With MACE-MPA-0 (machine-learned potential), we obtain for UNi2P2 (P4/nmm) an energy of formation of -0.75 eV per atom.

Calculations on Cu2MgCl4 (I-42m) with HSE06 yield an energy of formation of -1.18 eV per atom.

With HSE06, we obtain for CdSnGe2P3As (P1) (remark: doubtful: it includes the strain energy of another functional's geometry) an energy of formation of 0.02 eV per atom.

Calculations on TiPtIn (P63/mmc) with HSE06 (remark: doubtful: it includes the strain energy of another functional's geometry) yield an energy of formation of -0.69 eV per atom.

In the lab, Cu3Sb (phase not stated) shows a formation enthalpy of -2.5 kcal/mol (298 K). With GGA-PBEsol, we obtain for tricopper antimonide (Cu3Sb) (Pm-3m) an energy of formation of 0.07 eV per atom.

Calculations on Cr5Sn (Cmmm) with r²SCAN yield an energy of formation of 0.42 eV per atom.

Calculations on In3BN2As2 (Pmm2) with HSE06 (remark: doubtful: it includes the strain energy of another functional's geometry) yield an energy of formation of 0.33 eV per atom.

With GGA-PBEsol, we obtain for MgCdZn4Te6 (P3m1) an energy of formation of -0.45 eV per atom.

Calculations on TiMoS2Te2 (P-6m2) with PET-MAD-S 1.6 (machine-learned potential) (remark: doubtful: it includes the strain energy of another functional's geometry) yield an energy of formation of -0.74 eV per atom.

Calculations on VSb2S6 (R3) with r2SCAN+D3(BJ) yield an energy of formation of -0.42 eV per atom.

Calculations on Hf6CoS2 (P-62m) with WC (remark: doubtful: it includes the strain energy of another functional's geometry) yield an energy of formation of -0.76 eV per atom.

With rMS-RPBEl, we obtain for Ni2Pt2Al5Si3 (Fmm2) (remark: doubtful: it includes the strain energy of another functional's geometry) an energy of formation of -0.62 eV per atom.